Crystal  System  Theory  Remark  Result
1,4-di-tert-butyl-1,4-diazabutadiene adsorbed on α-cristobalite SiO2(101) with 4.9 single silanols per nm²  coverage 0.61 per nm², intact  RPBE-D3//r2SCAN+rVV10  the same calculation in r2SCAN+rVV10 missed its lab check  adsorption energy (negative if bound) -1.05 eV
OSG (SiCOH) with one methyl group per Si atom (modeled as Si₂₂C₂₂O₃₃H₆₆)  reaction Si-O + H2 → Si-H + H-O of one molecule with one Si-O bond, one representative site, d(Si–O) = 1.64 Å, ∠Si–O–Si = 149°, attacked Si bound to 2 O + 2 C, leaving O to 2 Si  rev-vdW-DF2 on r2SCAN+rVV10 geometries  barely checked against measurements; the glass is a bond-switching model; probably about 0.2 eV too low, to judge by coupled cluster on molecules  transition-state energy (relative to the free gas and the empty glass) 2.63 eV; activation barrier (from the molecule's lowest state beside the bond) 2.58 eV
clean W(110)  reaction Hf(NEtMe)4 → C12H31HfN4* + H* (by C-H scission; Hf(NEtMe)4 = tetrakis(ethylmethylamido)hafnium) at a full inhibitor layer of acetylacetone (enol) (bound by Hacac → C5H7O2* + ½ H2; 2.7 per nm²), lateral cell area 1.48 nm², under 10 Pa of gas  transition-state theory on rev-vdW-DF2//r2SCAN+rVV10  not checked against measurements; a product has no bond to the surface, and might desorb; assumes that the H is carried off; with estimated vibrations  log10 of the net rate per site in s⁻¹, ignoring competing reactions (150 °C) -22.4; log10 of the net rate per site in s⁻¹, ignoring competing reactions (250 °C) -19.5; log10 of the net rate per site in s⁻¹, ignoring competing reactions (350 °C) -17.5
gaseous Ni(acac)2  name: bis(acetylacetonato)nickel  PBE0-D3(BJ)//ωB97X-D3(BJ)  not checked against measurements; a ground state's spin is unsure  vertical ionization energy 7.62 eV; adiabatic ionization energy 7.66 eV
Ir adatom on free-standing O-doped 1H-MoTe₂ monolayer (one upper-face Te replaced by O)  in its adsorbed configuration, reached from the upper face  r2SCAN+rVV10  -  Bader charge of Ir -0.30 e; Hirshfeld moment of Ir 0.28 μB; net spin moment 1 μB; shortest Ir-O distance 2.22 Å; shortest Ir-Mo distance 2.42 Å; shortest Ir-Te distance 2.47 Å
tetragonal (P42/nmc) Hf0.5Zr0.5O2 with Ge on 9.38% of the cation sites  stress-free, one quasi-random Zr15Hf14Ge3O64 cell  DFT-LDA  not checked against measurements  mean optical permittivity 5.33
homogeneous gas-phase silylation step SiH₃N(CH₃)₂ + SiHCl₃ → SiH₃SiCl₃ + HN(CH₃)₂  -  PBE0-D3(BJ) on a saddle from the learned potential OrbMol-v2  not checked against measurements; DFT didn't confirm this saddle  transition-state electronic energy relative to the separated reactants (singlet path, step 2 of 2) 84.1 kJ/mol
substitutional Ag at a top-layer Si site of the Si-terminated IrSi(011) surface  shortest axis b, longest axis c  BEEF-vdW on rescaled rev-vdW-DF2 geometries  the same calculation in rev-vdW-DF2 missed its lab check on pure metals; reference state: a whole plane shifted sideways, so it may depend on the slab's size  segregation energy (from the like site 4.5 Å deep, negative if this site is favored) -2.01 eV
β-silicon nitride  Mn_Si defect, charge -2, spin 5/2, about Cs symmetry, nucleus: Si with 4 N at 1.64 to 1.75 Å, 2.94 Å from the atom with the most spin, mean of 3 alike  r2SCAN on HSE06 geometries  the isotropic part lacks core polarization  isotropic ²⁹Si hyperfine coupling a -4.13 MHz; axial ²⁹Si hyperfine coupling b (A∥ = a + 2b) -0.49 MHz
amorphous In-Ga-Zn oxide (In:Ga:Zn = 3:1:2)  Ga atom (bonded to 4 O; 3.89 Å from the defect) (the higher in coupling of 2 such) at an O vacancy holding two H (charge 0; as two H on metals; the missing O was bonded to 4 In; nearest metals In at 1.9 Å, In at 2.2 Å, In at 2.4 Å, In at 2.4 Å and Ga at 3.4 Å)  HSE06 on r2SCAN geometries  such values missed their lab check; a learned potential made the glass  quadrupole coupling C_Q of ⁷¹Ga 21.9 MHz
OH-containing amorphous SiO₂ (OH/Si molar ratio 1/6, cell composition Si₃₆O₇₅H₆)  reaction Si-O + NH3 → Si-NH2 + H-O of one molecule with one Si-O bond, a single typical 1.61 Å bond between the attacked Si (bound to 4 O) and the leaving O (bound to 2 Si, bond angle 134°)  r2SCAN+rVV10  this method missed its lab check on reaction energies; the glass is a bond-switching model  free energy of reaction (each gas at 1 bar, 25 °C) 1.55 eV; free energy of reaction (each gas at 1 bar, 400 °C) 2.14 eV; free energy of reaction (each gas at 1 bar, 900 °C) 2.86 eV
amorphous indium gallium zinc oxide with an atomic ratio of In:Ga:Zn = 4:1:1  H atom (neighbours In at 1.85 Å (which has 5 O), In at 1.91 Å (5 O); nearest O at 2.56 and 2.64 Å) at interstitial H (charge -1; as H on metal; nearest metals In at 1.8 Å, In at 1.9 Å, Zn at 3.1 Å, In at 3.3 Å and Ga at 3.3 Å)  LAK on r2SCAN geometries  such values missed their lab check, which had only other elements; a learned potential made the glass; usually not the lowest form at this charge  quadrupole coupling C_Q of ²H 0.076 MHz; field-gradient asymmetry η 0.05
pyrrole adsorbed on bare NiAl(110)  1.08 intact molecules per nm²  vdW-DF2  the same calculation in r2SCAN+rVV10 missed its lab check  adsorption energy (negative if bound) -0.42 eV
baddeleyite-type hafnium oxide  C_O defect, charge +1, spin 1/2, on the O site with 3 Hf at a mean 2.08 Å, about C1 symmetry, nucleus: O with 4 Hf at 2.12 to 2.24 Å, 2.68 Å from the atom with the most spin  DD-PBE0 on HSE06 geometries  -  isotropic ¹⁷O hyperfine coupling a -5.63 MHz; axial ¹⁷O hyperfine coupling b (A∥ = a + 2b) -2.04 MHz; quadrupole coupling eQVzz/h of ¹⁷O -0.85 MHz; net spin on the atom (in its Voronoi cell) 0.014 electrons
the gas-phase dissociative electron attachment e⁻ + PtS → Pt + S⁻  -  B2GP-PLYP-D3(BJ)//ωB97X-D3(BJ)  not checked against measurements; includes a large, rough spin-orbit shift; a ground state's spin is unsure  thermochemical threshold energy at 0 K 2.12 eV
Mo(NH₂)F₄_ads + H_ads → Mo(NH₂)F₃_ads + HF_ads on Mo₂N(001) (β phase, Mo/N-terminated)  -  optB88-vdW//rev-vdW-DF2  the same calculation in rev-vdW-DF2 missed its lab check; the barrier may be too low, as DFT didn't follow the whole path  activation barrier from the separately adsorbed reactants 2.12 eV